La₃Ru₂Sn₃ [#12] by DFT (r2SCAN) => elastic constant C46 -2.1 GPa
Y3IrAu2 [P4/mmm] by DFT (r2SCAN) => elastic constant C11 140 GPa, elastic constant C12 98.8 GPa, elastic constant C13 83.1 GPa, elastic constant C33 147 GPa, elastic constant C44 39.2 GPa, elastic constant C66 37.8 GPa
Ti₃NbMn₂ [#123] by DFT (r2SCAN) => elastic constant C11 219 GPa, elastic constant C12 80.6 GPa, elastic constant C13 83.0 GPa, elastic constant C33 191 GPa, elastic constant C44 43.1 GPa, elastic constant C66 33.9 GPa
Y₆SiTe₅ [#12] by r²SCAN+rVV10 => elastic constant C44 51.7 GPa, elastic constant C55 51.4 GPa, elastic constant C66 36.7 GPa, elastic constant C15 -18.3 GPa, elastic constant C25 18.8 GPa, elastic constant C35 1.4 GPa
Li₂TlBiBr₆ [#148] by r²SCAN+rVV10 => elastic constant C11 33.1 GPa, elastic constant C12 11.8 GPa, elastic constant C13 9.7 GPa, elastic constant C33 20.6 GPa, elastic constant C44 6.5 GPa, elastic constant C14 -1.0 GPa
ZrRh5P [P4/mmm] by DFT (r2SCAN) => elastic constant C11 351 GPa, elastic constant C12 192 GPa, elastic constant C13 163 GPa, elastic constant C33 370 GPa, elastic constant C44 96.2 GPa, elastic constant C66 170 GPa
Ag₂MoTe₄O₁₂ [#15] by DFT (r2SCAN) => elastic constant C11 89.6 GPa, elastic constant C12 41.3 GPa, elastic constant C13 28.0 GPa, elastic constant C22 57.3 GPa, elastic constant C23 22.2 GPa, elastic constant C33 59.2 GPa
KFe(SO4)2·H2O [P21/m] by r²SCAN+U => elastic constant C44 19.3 GPa, elastic constant C55 18.2 GPa, elastic constant C66 19.8 GPa, elastic constant C15 1.7 GPa, elastic constant C25 8.0 GPa, elastic constant C35 12.4 GPa
L10 AgAu [#123] by DFT (r2SCAN) => elastic constant C11 177 GPa, elastic constant C12 92.2 GPa, elastic constant C13 115 GPa, elastic constant C33 154 GPa, elastic constant C44 39.6 GPa, elastic constant C66 16.0 GPa
WB₄ [#194] by DFT (r2SCAN) => elastic constant C11 581 GPa, elastic constant C12 118 GPa, elastic constant C13 101 GPa, elastic constant C33 1019 GPa, elastic constant C44 175 GPa
Ca₂MgAu₂Ga₃ [#8] by DFT (r2SCAN) => elastic constant C11 108 GPa, elastic constant C12 48.6 GPa, elastic constant C13 36.6 GPa, elastic constant C22 124 GPa, elastic constant C23 58.0 GPa, elastic constant C33 92.1 GPa
YScGe₂ [#38] by DFT (r2SCAN) => elastic constant C44 54.1 GPa, elastic constant C55 37.2 GPa, elastic constant C66 98.7 GPa
Ca₇NbSi₂N₉ [#11] by DFT (r2SCAN) => elastic constant C46 5.7 GPa
V₃Ru₃Si₂ [#160] by DFT (r2SCAN) => elastic constant C11 427 GPa, elastic constant C12 175 GPa, elastic constant C13 170 GPa, elastic constant C33 409 GPa, elastic constant C44 120 GPa, elastic constant C14 -10.5 GPa
Li₂VO(P₂O₇) [#14] by r²SCAN+U => elastic constant C46 -5.9 GPa
LaMg₉Zn₃ [#12] by DFT (r2SCAN) => elastic constant C46 -0.9 GPa